DFT results

transition-state theory on optB88-vdW//r2SCAN+rVV10 predicts that the reaction Ru(EtCp)2 → C14H17Ru* + H* (by C-H scission; Ru(EtCp)2 = bis(ethylcyclopentadienyl)ruthenium) at a full inhibitor layer of pentanenitrile (bound by BuCN → C5H8N* + ½ H2; 2.5 per nm²), less one molecule per cell, on clean (0001) surface of ruthenium (10 Pa gas pressure, 1.57 nm² cell) (remark: not checked against measurements; assumes that the H is carried off; with estimated vibrations) has a log10 of the net rate per site in s⁻¹ at 150 °C, ignoring competing reactions of 2.0, a log10 of the net rate per site in s⁻¹ at 250 °C, ignoring competing reactions of 2.4 and a log10 of the net rate per site in s⁻¹ at 350 °C, ignoring competing reactions of 1.8.
ωB97M-V/SMD//B3LYP-D4 predicts that the second transition state in the aqueous cleavage of the Si-O bond of Si(CH3)(OH)2-OSiH3 (a cluster model of a low-k organosilicate) by HF2⁻ with NH4⁺ (3 further explicit waters, etchant at 1 mol/L, its parts already together, associative path; at this point: Si-O breaks and H transfer) has a WBI(Si–O_leaving) of 0.17, an IAO partial charge of the central Si of 1.85 e and a net atomic charge of the leaving O from IAO population analysis of -0.91 e.
rev-vdW-DF2//r2SCAN+rVV10 predicts that the reaction Zr* + F* + SiI4(g) → ZrI* + SiFI3(g) at a top Zr atom (originally bonded to 6 F) on β-ZrF4(-111) (1.80 nm² cell) (remark: not checked against measurements) has a ligand-uptake reaction energy of -0.06 eV.
optB88-vdW//rev-vdW-DF2 gives the Langmuir–Hinshelwood step cyclo[CCCH2CHCCHCH2CH](a) + O(a) → cyclo[CCCH2CHCCCH2CH](a) + OH(a) over Ir(111) (remark: the same calculation in rev-vdW-DF2 missed its lab check; a much lower path may exist) an energy barrier measured from the isolated adsorbed reactants of 1.51 eV.
r2SCAN+rVV10 gives the reaction aniline → aniline* (which only swaps a proton with the surface) on a-TiO2 with an OH site density of 4.1 sites/nm² (surface cell area 1.46 nm²) (remark: not checked against measurements; one patch of a glass that a learned potential made; other bonds change too; the step only swaps a proton, and leaves the molecule whole) a reaction energy from the separated reactants to the adsorbed products of -1.22 eV.
HSE06 predicts that a defect pair of H in an interstitial position and H in an interstitial position in hexagonal La2O3 (charge -1, spin 1/2, about C2 symmetry, nucleus: O with 4 La at 2.30 to 2.43 Å and 2 H at 2.46 to 2.55 Å, 2.46 Å from the atom with the most spin, mean of 2 alike) (remark: this charge is never the stable one) has an isotropic hyperfine interaction with the oxygen-17 nucleus of -12.3 MHz, a ¹⁷O anisotropic HFCC A_aniso (A∥ = A_iso + 2A_aniso) of -9.15 MHz, a ¹⁷O NQCC of 1.38 MHz, a nuclear quadrupole coupling asymmetry η of 0.38, a net spin within the atom's Voronoi cell of 0.051 electrons and a s-orbital spin population in the atom's PAW sphere of 0.002 electrons.
HSE06 predicts that Cr in an interstitial position in AlIn3As4 in P-43m, No. 215 (chemically ordered alloy) has a nearest-neighbour Cr–As distance, charge state +2 of 2.56 angstrom and a nearest-neighbour Cr–As distance, charge state +1 of 2.61 angstrom.
PBEsol predicts that Cu/Rh(111) (single adatom, 1.5% biaxial tensile strain) has an adatom–Rh bond length (shortest) at the lowest-barrier diffusion transition state of 2.39 angstrom, a height above the topmost atom of the clean surface at the saddle point of the lowest-barrier hop of 1.90 angstrom, an atoms-in-molecules (AIM) charge at the saddle point of the minimum-barrier hop of 0.17 e and an abs(ms) of the adatom from Hirshfeld partitioning, saddle point of the lowest-barrier hop of 0.00 μ_B.
ωB97M-V/SMD//B3LYP-D4 predicts that the aqueous cleavage of the Ge-Si bond of GeH-Si at a corner of a ten-atom cage cut from silicon and capped with H, as on a (111) face, with Si elsewhere (a cluster model of SiGe) by F⁻ (3 additional explicit water molecules, 1 M etchant, direct pathway without adduct formation) (remark: this method missed its lab check; ωB97M-V's barriers for Ge and SiGe are far above those from measured etch rates) has a free energy of activation ΔG_act (25 °C, max. rise from reactants or any prior minimum) of 169.2 kJ/mol, a log10 of the reaction rate per bond in 1/s from the Eyring equation at 25 °C with 1 M etchant of -16.8 and an Eyring log(k2/M⁻¹ s⁻¹) per bond at 25 °C and infinite dilution of -16.8.
HSE06 gives AlB2-type YSi2 (r2SCAN-optimized geometry) (remark: the lattice has imaginary phonons at 295 K in one or more functionals) a mean Fermi velocity vF of 8.94 ×10⁵ m/s.
RPBE predicts that the Σ49 (9-14)[11-2] symmetric tilt grain boundary in bcc Ta (remark: the same calculation in r2SCAN missed its lab check; may depend on the cell's size) has a grain-boundary energy, γGB of 1.266 J/m².
r2SCAN-D4//ωB97X-D3(BJ) gives the protolysis reaction Rh(CH2CHCH2)3(g) + (CH3)3CNH2(g) → Rh((CH3)3CNH)(CH2CHCH2)2(g) + CH3CHCH2(g) (remark: the same calculation in ωB97M-V missed its lab check on transition metals' reaction enthalpies) a reaction enthalpy ΔHr (298 K) of 71.2 kJ/mol.